Formula, Space group, Case, Theory, Remark, Surface formation energy [J/m²]
Ga1 Ti1 Zn2, "P4/mmm, #123", (001) surface plane, r2SCAN, -, 1.69
Rh6 Ti5 V1, "Immm, #71", (121) surface plane, r2SCAN, -, 2.32
CaCuAs, P63/mmc, (11-24) surface, r2SCAN, -, 0.94
Cu1 Mn3, "C2/m, #12", (001) surface plane, r2SCAN, -, 1.96
Rh1 Sb2, "P21/c, #14", (010) surface plane, r2SCAN, -, 1.04
Ga1 Nb6 Ta1, "Pm-3, #200", (221) surface plane, r2SCAN, -, 2.52
TiTaN, P3m1, (01-11) surface, r2SCAN+rVV10, -, 2.53
NiFe2O4, P4122, (211) surface, r2SCAN+U+rVV10, may be polar, 1.83
NiO(OH), Cm, (010) surface, r2SCAN+U+rVV10, -, 1.60
Hf14 O32 Re1 Zr1, "P1, #1", (10-2) surface plane, r2SCAN, -, 1.55
Sc2Te, Pnma, (101) surface, r2SCAN+rVV10, -, 1.16
TaV5C3, C2/m, (310) surface, r2SCAN, -, 2.79
TaNb3, Fm-3m, (100) surface, r2SCAN, -, 2.51
C54 TiGe2, -, (100) surface plane, r2SCAN, -, 1.31
Cd3BeTe4, I-42m, (102) surface, r2SCAN+rVV10, -, 0.40
C4 Ti2 V3, "C2/m, #12", (201) surface plane, r2SCAN, -, 2.38
chalcopyrite AgInTe2, -, (110) surface plane, r2SCAN, -, 0.28
Ag1 Hf2, "I4/mcm, #140", (103) surface plane, r2SCAN+rVV10, -, 1.84
La2 O4 Sr1, "Pnma, #62", (001) surface plane, r2SCAN, -, 0.68
C1 Se2 Ta2, "P3m1, #156", (01-13) surface plane, vdW-DF-cx, -, 1.35
LaPt2Al3, P6/mmm, (10-10) surface, r2SCAN, -, 1.25
Ga1 N4 Ti8, "I4/m, #87", (100) surface plane, r2SCAN, -, 2.14
Na1 Se4 Tl3, "P4/mcc, #124", (310) surface plane, r2SCAN, -, 0.26
Al1 Mn1 Y1, "Imma, #74", (121) surface plane, r2SCAN, -, 1.35